Within evGW0, RbMg4As2P in P4/mmm is found to have a calculated energy band gap of 2.46 eV. Al27AsP26 in F-43m was studied in B3LYP, where its calculated energy band gap equals 2.97 eV. BeHgGe2As4 in I-4 was studied in HSE06, where its calculated energy band gap equals 0.82 eV. Within HSE06, Ir3Si5 in P21/c is found to have a calculated energy band gap of 1.56 eV. In experiments on it, the band gap is 1.2 eV (monoclinic, 300 K). Within HSE06+D3, Zn3BeSe4 in P-43m is found to have a calculated energy band gap of 3.15 eV. Within HSE06, Th(HF)(HNO3)15(XeF2)14(NO3)XeF3 in Cm is found to have a calculated energy band gap of 2.03 eV. ordered ZnSe0.2S0.8 in I-4 was studied in DD-r²SCANH with spin-orbit coupling, where its calculated energy band gap equals 3.69 eV. RbPrB12O in Imm2 (spin-paired calculation) was studied in r2SCAN (remark: 4f levels left out), where its calculated energy band gap equals 0.00 eV.